Computed values

* Si• with Ge, O and Si back bonds near the interface of HfO2/SiO2 on Si0.75Ge0.25(001) coherently strained to Si, 0.6 Å into the Si0.75Ge0.25 from interface 1, the upper (001) face of Si0.75Ge0.25 against SiO2, total charge +1, reaction: Si-H + H on an anion → bare Si + H2: DFT-r2SCAN (remark: one path at one site in one model; the same calculation in HSE06 missed its lab check) backward barrier 0.30 eV
* gas-phase dissociative ionization e⁻ + tBu → CMe2 + CH3⁺ + 2 e⁻, parent molecule: tert-butyl radical: CCSD(T)//ωB97X-D3(BJ) (remark: not checked against measurements; a ground state's spin is unsure) thermochemical threshold at 0 K 13.80 eV